Computed values

Calculations on near-interfacial V_O defect with one S atom added, a-HfO2 on a-In2O3 (1.0 Å into the amorphous HfO2 from interface 1) with DFT-HSE06 (remark: one site in one model; a lower structure may be missing; not checked against measurements) yield a binding energy (positive if bound) relative to a free S atom (charge +2 before and after) of 2.91 eV, a binding energy (positive if bound) relative to a free S atom (Fermi level at the VBM of amorphous In2O3) of 5.00 eV, a binding energy (positive if bound) relative to a free S atom (Fermi level at mid-gap of amorphous In2O3) of 2.96 eV and a binding energy (positive if bound) relative to a free S atom (Fermi level at the CBM of amorphous In2O3) of 3.19 eV.
Calculations on a Si dangling bond (backed by two Ge and one Si) with added S near the interface of HfO2/SiO2 on Si0.75Ge0.25(001) strained to Si (0.6 Å into the Si0.75Ge0.25 from interface 4, the lower (001) face of Si0.75Ge0.25 against SiO2) with HISS (remark: one site in one model; the site was built around H, so may be tight; a lower structure may be missing; the passivant also bonds to other atoms; not checked against measurements) yield a binding energy (positive if bound) relative to a free S atom (charge +1 before and after) of 3.28 eV, a binding energy (positive if bound) relative to a free S atom (charge -1 before and after) of 3.87 eV, a binding energy (positive if bound) relative to a free S atom (Fermi level at the VBM of Si0.75Ge0.25) of 3.06 eV, a binding energy (positive if bound) relative to a free S atom (Fermi level at mid-gap of Si0.75Ge0.25) of 3.65 eV and a binding energy (positive if bound) relative to a free S atom (Fermi level at the CBM of Si0.75Ge0.25) of 3.87 eV.
Calculations on near-interfacial V_O defect with one S atom added, a-Al2O3 on a-InGaZnO4 (0.6 Å into the amorphous Al2O3 from interface 1) with HISS (remark: one site in one model; a lower structure may be missing; includes a wider rearrangement of the stack; not checked against measurements) yield a binding energy (positive if bound) relative to a free S atom (charge +2 before and after) of 0.73 eV.
With DFT-r2SCAN, we obtain for a V_O–S complex near the a-Al2O3/bixbyite In2O3(001) interface (0.1 Å into the amorphous Al2O3 from interface 1) (remark: one site in one model; includes a wider rearrangement of the stack; not checked against measurements) a binding energy (positive if bound) relative to a free S atom (charge +1 before and after) of 1.85 eV and a binding energy (positive if bound) relative to a free S atom (charge 0 before and after) of 3.00 eV.
Calculations on a regular Si-Si bond with added S near the interface of SiO2 on Si(001) (model 3) (1.6 Å into the Si from interface 1) with DFT-r2SCAN (remark: one site in one model; not checked against measurements) yield a binding energy (positive if bound) relative to a free S atom (charge 0 before and after) of 3.57 eV, a binding energy (positive if bound) relative to a free S atom (Fermi level at the VBM of Si) of 3.57 eV, a binding energy (positive if bound) relative to a free S atom (Fermi level at mid-gap of Si) of 3.57 eV and a binding energy (positive if bound) relative to a free S atom (Fermi level at the CBM of Si) of 3.57 eV.
Calculations on a Si dangling bond (backed by three N) with added S near the interface of SiO2 on Si3N4 (2.0 Å into the amorphous Si3N4 from interface 1) with HISS (remark: one site in one model; the site was built around H, so may be tight; a lower structure may be missing; not checked against measurements) yield a binding energy (positive if bound) relative to a free S atom (charge 0 before and after) of 3.68 eV, a binding energy (positive if bound) relative to a free S atom (charge -1 before and after) of 5.11 eV, a binding energy (positive if bound) relative to a free S atom (Fermi level at mid-gap of amorphous Si3N4) of 4.33 eV and a binding energy (positive if bound) relative to a free S atom (Fermi level at the CBM of amorphous Si3N4) of 5.11 eV.
With HISS, we obtain for near-interfacial V_O defect with one S atom added, a-Al2O3 on a-InGa3Zn2O8 (0.7 Å into the amorphous Al2O3 from interface 1) (remark: one site in one model; a lower structure may be missing; includes a wider rearrangement of the stack; an unsure charge correction; not checked against measurements) a binding energy (positive if bound) relative to a free S atom (Fermi level at the VBM of amorphous InGa3Zn2O8) of 6.04 eV.
With DFT-HSE06, we obtain for near-interfacial V_O defect with one S atom added, a-HfO2 on a-In3GaZn2O8 (0.5 Å into the amorphous In3GaZn2O8 from interface 1) (remark: one site in one model; a lower structure may be missing; includes a wider rearrangement of the stack; not checked against measurements) a binding energy (positive if bound) relative to a free S atom (Fermi level at the VBM of amorphous In3GaZn2O8) of 5.44 eV and a binding energy (positive if bound) relative to a free S atom (Fermi level at mid-gap of amorphous In3GaZn2O8) of 3.18 eV.
With DFT-HSE06, we obtain for near-interfacial V_O defect with one S atom added, a-HfO2 on a-InGa3Zn2O8 (0.2 Å into the amorphous HfO2 from interface 1) (remark: one site in one model; includes a wider rearrangement of the stack; not checked against measurements) a binding energy (positive if bound) relative to a free S atom (charge 0 before and after) of 4.31 eV.
With DFT-HSE06, we obtain for near-interfacial V_O defect with one S atom added, a-Al2O3 on a-InGaZn4O7 (0.1 Å into the amorphous Al2O3 from interface 1) (remark: one site in one model; not checked against measurements) a binding energy (positive if bound) relative to a free S atom (charge +1 before and after) of 3.25 eV.
With HISS, we obtain for a Si dangling bond (backed by three Si, a centre of the Pb family) with added S near the interface of Si4O5N2/Si(001) interface (0.9 Å into the Si from interface 1) (remark: one site in one model; the site was built around H, so may be tight; a lower structure may be missing; the passivant also bonds to other atoms; a nearby site is lower; a lower state of another sort isn't counted; not checked against measurements) a binding energy (positive if bound) relative to a free S atom (charge 0 before and after) of 2.22 eV.
With HISS, we obtain for near-interfacial V_O defect with one S atom added, a-HfO2 on a-InGaZn4O7 (0.6 Å into the amorphous InGaZn4O7 from interface 1) (remark: one site in one model; not checked against measurements) a binding energy (positive if bound) relative to a free S atom (charge +1 before and after) of 3.29 eV and a binding energy (positive if bound) relative to a free S atom (charge 0 before and after) of 4.99 eV.
With DFT-r2SCAN, we obtain for near-interfacial V_O defect with one S atom added, a-SiO2 on a-InGaZnO4 (1.3 Å into the amorphous InGaZnO4 from interface 1) (remark: one site in one model; not checked against measurements) a binding energy (positive if bound) relative to a free S atom (charge 0 before and after) of 4.25 eV.
With DFT-HSE06, we obtain for near-interfacial V_O defect with one S atom added, a-Al2O3 on a-In3GaZn2O8 (0.4 Å into the amorphous Al2O3 from interface 1) (remark: one site in one model; a lower structure may be missing; the passivant doesn't stay bonded at the defect; its depth differs with its charge; not checked against measurements) a binding energy (positive if bound) relative to a free S atom (Fermi level at the VBM of amorphous In3GaZn2O8) of 3.80 eV and a binding energy (positive if bound) relative to a free S atom (Fermi level at mid-gap of amorphous In3GaZn2O8) of 1.54 eV.